Formula & Case & Functional & Remark & Total energy minus that of the monoclinic film [meV per formula unit] \\
\hline
antipolar orthorhombic Pbca ZrO2 with cation fractions of 6.25% aluminum and 6.25% tantalum & lattice-matched to the polar phase's (001) plane under +2% biaxial strain, own minimum-energy orientation, cation disorder from a single Zr28Al2Ta2O64 SQS & HSE06 on r2SCAN+rVV10 geometries & not checked against measurements & 119.6 \\